First-principles data

Within DFT-PBEsol, orthorhombic CaSnSb2O8 (space group #65) (remark: doubtful: it relaxed to a cell whose proportions differ from the given one's by over 8%) is found to have a minimum optical phonon frequency ω_min at the Γ point (imaginary modes negative) of 81.42 1/cm, a direction-averaged optical dielectric constant of 4.568 and a mean long-wavelength refractive index of 2.137.
Within DFT-PBEsol, rhombohedral Cs3Sc2AlSb3H3 (space group #146) is found to have a minimum optical phonon frequency ω_min at the Γ point (imaginary modes negative) of 39.14 1/cm, a direction-averaged optical dielectric constant of 6.720 and a mean long-wavelength refractive index of 2.592.